Calculated properties

| Formula | System | Functional | Remark | Shortest bond between an Rh atom of the adsorbate and an Rh atom of the surface [Å] | Shortest C–Rh bond length between adsorbate and surface [Å] | Shortest H–Rh bond length between adsorbate and surface [Å] | Maximum Rh–C bond distance in the adsorbate [Å] | Maximum C–O bond distance in the adsorbate [Å] | d_Rh–H of the adsorbed species [Å] |
|---|---|---|---|---|---|---|---|---|---|
| RhH(CO)4 on the (111) surface of rhodium precovered with 10.2 oxygen atoms per nm² | 1.57 nm² surface supercell | rev-vdW-DF2 | it may split as it lands | 2.79 | 1.94 | 1.72 | 2.19 | 1.17 | 1.76 |